DFT results

According to DFT-r2SCAN, B transport along the symmetric Σ13 (431)[-111] tilt grain boundary in bcc W (remark: this method missed its lab check) has a segregation energy from the W lattice interior, most stable bulk site as reference (negative = stable segregation) of -3.30 eV.